DFT results

| Formula | Theory | Remark | Result |
|---|---|---|---|
| CH3F* → CH3* + F* on Mo(111) | harmonic transition-state theory on r2SCAN+rVV10//rev-vdW-DF2 | the same calculation in rev-vdW-DF2 missed its lab check on barriers | log₁₀ of the forward rate constant kf (s⁻¹) at 200 °C 5.2; log₁₀ of the forward rate constant kf (s⁻¹) at 300 °C 6.3; log₁₀ of the forward rate constant kf (s⁻¹) at 400 °C 7.1; log10(k_rev/s⁻¹) at 300 °C, per site at unit coverages -13.8; log10 of the reactive sticking probability at 300 °C -3.9 |
| conversion of the ring substituent CH(CH3)2 to CH(CH2)(CH3) in adsorbed cyclo[C(CH(CH3)2)CHCC(CH3)(O)CHCH] by O*, with formation of OH*, on Ru(10-15) | harmonic transition-state theory on RPBE//rev-vdW-DF2 | - | log10 of the forward rate coefficient in s⁻¹ per surface site at 200 °C, for unit coverages of the reactants -3.4; log10 of the forward rate coefficient in s⁻¹ per surface site at 300 °C, for unit coverages of the reactants -0.6; log10 of the forward rate coefficient in s⁻¹ per surface site at 400 °C, for unit coverages of the reactants 1.3; log10(k_rev/s⁻¹) at 300 °C, per site at unit coverages -0.8 |